Calculated properties

* wurtzite GaN (P63mc), As on N's site next to P on N's site, charge +2, atom: As with 4 Ga at 2.31 to 2.52 Å and 1 P at 2.46 Å, part of the defect: r2SCAN ΔSCF (remark: such values missed their lab check) As 3d BE shift due to initial-state effects, relative to the As-on-Ga defect at q = +2 -2.85 eV